Computed values

optB88-vdW//r²SCAN+rVV10 gives the reaction BuSH → SBu* + H* (by S-H scission, on the surface's metal atoms; BuSH = butanethiol) on Mo(110), with half a layer of O in threefold hollows (2×1) (1.12 nm² cell) (remark: not checked against measurements) an annealed-surface reaction energy, separated reactants to adsorbed products of -2.23 eV.

optB88-vdW//rev-vdW-DF2 predicts that the reaction CH3CHNHCH3* → CH3CNHCH3* + H* on Ru(0001) (remark: not checked against measurements) has a ΔE of reaction with adsorbates at infinite separation of -0.24 eV.

PBEsol ΔSCF on r²SCAN+rVV10 geometries predicts that a Sn atom (in C6H18N3O3Sn; bonded to 3 N, and to O of the surface) of the adsorbed product of the step O-Sn(NMe2)3* + O3 → O-Sn(NMe2)2(NMeCH2-OOOH)* (earlier: Sn(NMe2)4 binds at O-H and loses NMe2 as HNMe2) on OH-terminated α-cristobalite SiO2(101) bearing 4.9 single Si–OH groups per square nanometer (surface coverage 0.61 nm⁻²) (remark: its lab check passed, but had no case like this; its calibration, in a metal, may not carry over; the product may have lower forms) has a binding energy E_b of the tin 3d5/2 level with respect to the vacuum level of the surface without adsorbates (calibrated to one measured line) of 492.60 eV.

LAK on r²SCAN geometries gives an O atom (bonded to 1 In and 2 Ga; 2.66 Å from the defect) at interstitial H (charge -1; as H on metal; nearest metals Zn at 1.6 Å, Zn at 2.0 Å, In at 2.7 Å, Ga at 2.8 Å and Zn at 3.1 Å) in amorphous InGaZnO4 (cooled at 270 K/ps) (remark: such values missed their lab check; a learned potential made the glass; usually not the lowest form at this charge; includes a lasting rearrangement of the glass) a nuclear quadrupole coupling constant C_Q of ¹⁷O of 5.19 MHz.